compound, symmetry, system, functional, theoretical Eg (direct) [eV]
Sc3InN4, C2/m, "(010) surface, 8.0 Å film", DFT (PBE), 0.443